According to DFT-PBEsol, ordered Hf0.5Zr0.5O2 (Pmmn) ((001)-plane biaxial strain: +1.5%, cell clamped out of plane) has an average electron effective mass of 0.87 m_e.
According to DFT-PBE, ordered GeZr0.5Ti0.5O3 (I4mm) has an average electron effective mass of 0.43 m_e.
At the PBE+D2 level, GeSc4Te7 (P-3m1) shows an average electron effective mass of 0.58 m_e.
According to DFT-PBEsol, Ge3Si3N8 (R3) (-3% biaxial strain in the (0001) plane) has an average electron effective mass of 0.39 m_e.
At the DFT (r2SCAN) level, half-Heusler ZrCoSb shows an average electron effective mass of 1.66 m_e.
At the PBE+D3(BJ) level, LuScCl6 (R3) (remark: doubtful) shows an average electron effective mass of 4.44 m_e.
At the DFT-PBE level, ordered In0.875Al0.125P0.75As0.25 (Pm) shows an average electron effective mass of 0.03 m_e.
At the DFT (LDA) level, Bi4S3Te3 (R3m) (+2% uniaxial strain along [1-100]) (remark: doubtful: the gap is so narrow that the bands may be inverted) shows an average electron effective mass of 0.17 m_e.
According to DFT-PBEsol, chalcopyrite magnesium silicon diphosphide (I-42d) has an average electron effective mass of 0.35 m_e.
At the DFT-PBEsol level, ordered SrClBr0.5I0.5 (R3m) (biaxially strained by +1.2% in the (0001) plane) shows an average electron effective mass of 0.35 m_e.
According to DFT-PBE, Al4As3Sb (Cm) (+0.5% biaxial strain in the (010) plane) has an average electron effective mass of 0.10 m_e.
According to DFT-PBE, Cd3SeTe2 (P3m1) ([1-100] axis strained uniaxially by -0.5%) (remark: doubtful: the gap is so narrow that the bands may be inverted) has an average electron effective mass of 0.04 m_e.
According to PBE+D3(BJ), BiIn2GaSe6 (R3) (+5.4% shear deformation between [11-20] and [0001]) has an average electron effective mass of 0.24 m_e.
At the DFT-PBEsol level, brannerite-type ZnV2O6 (C2/m) (-1.2% uniaxial strain along [010]) (remark: doubtful) shows an average electron effective mass of 1.48 m_e.
At the DFT (LDA) level, cubic sodium tetrathioantimonate (remark: doubtful) shows an average electron effective mass of 0.73 m_e.
According to WC, ZnTlGaO4 (R3m) (at 1.5 GPa) has an average electron effective mass of 0.13 m_e.